Computed values

## Ge-O bond breaking by H3PO4(aq) in GeO2 modeled as a Ge(OH)3-OGe(OH)3 cluster, A-type (associative) path, +1 explicit H2O, 1 M etchant
r2SCAN-D4/SMD//B3LYP-D4 results
remark: this method missed its lab check; the change with temperature is unreliable
log₁₀(k_TST/s⁻¹) per bond (80 °C, [etchant] = 1 M): 7.4
log₁₀(k_TST/s⁻¹) per bond (160 °C, [etchant] = 1 M): 7.0